Compound	Space group	Theory	Remark	ΔH_mix relative to MgZnTe2 (P3m1) and MgCdTe2 (P3m1) [meV atom⁻¹]
Mg3ZnCd2Te6	P31m	DFT (PBE)	doubtful: it includes the strain energy of another functional's geometry	-3.681
Mg3Zn2CdTe6	P31m	hybrid DFT (HSE06)	doubtful: it includes the strain energy of another functional's geometry	-2.828